Simulation summary

| crystal | symmetry | case | functional | result | expt. |
|---|---|---|---|---|---|
| LiCaSbO4 | P2/m | - | r2SCAN | energy of formation -2.22 eV per atom | - |
| ReIrSi2 | P21 | - | r2SCAN+rVV10 | shear modulus 84 GPa; Young's modulus 224 GPa | - |
| orthorhombic NaClO4 | Cmcm | - | HSE06 | calculated band gap 7.88 eV | - |
| TbMnWO6 | P21 | - | r2SCAN+U | volume 12.2 Å³ per atom | - |
| Ba2NdFeO5 | P21/c | - | r2SCAN+U | volume 17.4 Å³ per atom | - |
| NiBi2 | Pbcm | - | r2SCAN+rVV10 | net moment 0.00 μB per atom | - |
| MnCrO4 | I41md | - | r2SCAN+rVV10 | largest atomic moment 2.52 μB; magnetisation 1.05 T; size of the spin polarisation at Fermi level 100 %; lead of parallel spins over the best other order 16 meV per magnetic atom | Mn0.5Cr0.5O2 (alloy, orthorhombically distorted rutile, CaCl2 type, Pnnm): saturation moment per atom = 0.107 μB |
| FeHAs2O7 | P1 | - | r2SCAN+U | calculated band gap 3.08 eV | - |
| Mg2CoH5 | P4/nmm | - | r2SCAN | density 2.93 g/cm³; energy above competing phases -66 meV/atom; cohesive energy 2.78 eV/atom | density = 2.882 g/cm³ |
| KMo2Se2 | P-6m2 | - | r2SCAN | net moment 0.00 μB per atom | - |
| CsFeO2 | P212121 | transition: Néel | r2SCAN fit to orders | Curie-Weiss temperature by the fit to orders -2204 K; magnon bandwidth by the fit to orders 199 meV; magnon speed by the fit to orders 64.9 km/s | - |
| Ba2InS3Cl | Cmc21 | - | r2SCAN | net moment 0.00 μB per atom | - |
| KAu2Tl | Fm-3m | - | PBE | volume 27.8 Å³ per atom | - |
| rhombohedral BaTiO3 | R3m | - | PBE | energy of formation -3.10 eV per atom | BaTiO3 (P4mm): formation enthalpy = -1659.8 kJ/mol (298 K) |
| KCN | Pmmn | - | r2SCAN | density 1.60 g/cm³; cohesive energy 4.79 eV/atom | KCN (cubic, Fm-3m): density = 1.553 g/cm³ (single crystal, 298 K) |
| Li2CaGe | P63/mmc | - | r2SCAN | density 2.55 g/cm³; cohesive energy 2.64 eV/atom; states at Fermi level 0.26 per eV per atom | - |